Simulation summary

[r²SCAN] low-density non-crystalline InGaZnO₄ (mass density 5.53 g/cm³), O atom (bonded to 1 In and 2 Ga; 2.92 Å from the defect) at an O vacancy holding one H (charge +1; as H on metal; the missing O was bonded to 3 In and 1 Ga; nearest metals Ga at 1.9 Å, In at 2.5 Å, In at 2.5 Å, In at 2.6 Å and Ga at 3.3 Å) (remark: not checked against measurements; a learned potential made the glass; without the cell's charged background, about 0.2 eV higher per unit of positive charge; with the core hole its sign may differ): initial-state O 1s core-level binding energy shift relative to the O average in the defect-free film = -0.24 eV, initial-state O 1s core-level binding energy shift relative to the same atom in the defect-free structure = -0.03 eV